Calculations on the O atom (of those within 4 Å) whose 1s level changes most at interstitial H (charge -1) in amorphous InGaZnO_x (In/Ga/Zn molar ratio 1/1/4) with r²SCAN ΔSCF (remark: not checked against measurements; a learned potential made the glass; some sites include a lasting rearrangement of the glass; most sites probably have a lower form) yield a 1-standard-deviation spread of the O 1s XPS chemical shift over 24 sites of 0.50 eV.